[PBEsol ΔSCF on HSE06 geometries] monoclinic HfO₂(001)/amorphous SiO₂ stack, Hf atom (bonded to 7 O at 2.00 to 2.80 Å; 4.0 Å from the defect's centre; 1.5 Å into the monoclinic HfO2 from the interface) at an O vacancy with added N (charge +3; 0.6 Å into the amorphous SiO2 from the interface) in a stack (remark: atoms' shifts narrowly missed their lab check; one small model of the interface; includes a wider rearrangement of the stack; atoms move off their sites; the atoms were relaxed in a higher electronic state; the frozen core made Hf's shifts 21% too large in test molecules): ΔE_B(Hf 4f) relative to the average inside defect-free monoclinic HfO₂ = 1.07 eV, Hf 4f binding energy shift due to initial-state effects, taking as reference the mean line inside the defect-free monoclinic HfO₂ layer = 1.04 eV, final-state contribution to the Hf 4f core-level shift relative to the average line inside defect-free monoclinic HfO₂ = 0.03 eV